DFT results

Crystal & Space group & Functional & Remark & Result \\
\hline
Al$_{2}$InSb$_{3}$ & I$\bar{4}$m2 & PBEsol & without LO-TO splitting & highest phonon wavenumber at q = 0 (without LO–TO splitting) 322 cm^-1 \\
HfTaC2 & P4/mmm & TPSS & doubtful: it includes the strain energy of another functional's geometry & mixing energy relative to TaC and HfC in the Fm$\bar{3}$m structure -26.22 meV/atom \\